First-principles data

According to GGA-PBE, TiV₃ [Fm3̄m, No. 225] has a formation energy of 0.07 eV per atom.
According to GGA-PBE, Ni₄Ga₅ [C2/m, No. 12] has a net spin moment of 0.00 μB/atom.